* CdTaNO2 (P4mm): PBEsol (remark: doubtful) directionally averaged hole effective mass (harmonic mean) 0.794 mₑ
* Ag5Co6Nb (Cmmm): r2SCAN density of electronic states g(E) within roughly 0.4 eV on either side of the Fermi level 0.670 states/eV per atom, degree of spin polarisation around E_F -35.20 %, maximum atom-resolved spin moment 1.901 μ_B
* NiCa2N2 (C2/m), uniaxial strain ε = +0.5% along [010]: r2SCAN+rVV10 density of electronic states g(E) within roughly 0.2 eV on either side of the Fermi level 0.252 states/eV per atom, E(ε) − E(0) 0.216 meV/atom, longitudinal stress in uniaxial tension (+) or compression (−) 0.947 GPa
* PdHf2N (Cmcm), uniaxial strain ε = +3% along [100]: HSE06 density of electronic states g(E) within roughly 0.2 eV on either side of the Fermi level 0.488 states/eV per atom, E(ε) − E(0) 10.05 meV/atom, longitudinal stress in uniaxial tension (+) or compression (−) 7.580 GPa